Computed values

1. D03 Ta3W (space group Fm-3m), interstitial Ta: DFT-r2SCAN partial atomic volume of a single added Ta atom 29.8 Å^3, total magnetic moment of the cell with one extra Ta atom relative to the pristine cell 0.00 μ_B